Computed values

hybrid DFT (HSE06) run on NbLaCa2O6 in I4/m, #87 finished: enthalpy of formation = -3.05 eV per atom
rVV10 run on Ti2PtS4Se2 in C2/m finished: enthalpy of formation = -1.00 eV per atom
SCAN run on RuNb2TaN4 in P3m1, #156 (remark: doubtful: it includes the strain energy of another functional's geometry) finished: enthalpy of formation = -0.72 eV per atom
DFT (LDA) run on SnZnSe2 in Pmmn (remark: doubtful: it includes the strain energy of another functional's geometry) finished: enthalpy of formation = -0.41 eV per atom